DFT results

Formula  Symmetry  Theory  Poisson's ratio (Voigt–Reuss–Hill average)  Longitudinal acoustic velocity (polycrystalline average) [km/s]  Transverse wave speed c_T in a polycrystalline solid [km/s]  Debye temperature Θ_D from the average sound velocity [K]
Ba2AuAs  No. 225  DFT (r2SCAN)  0.259  3.112  1.774  185.4